Compound, Space group, Method, Remark, Total magnetic moment per atom [Bohr magnetons per atom]
Ba24HgHf5O36, "P-3, trigonal", r²SCAN0, the magnetic order is undecided, 0.0
Sc4Rh3Sn, "R-3m, rhombohedral", r2SCAN meta-GGA, -, 0.0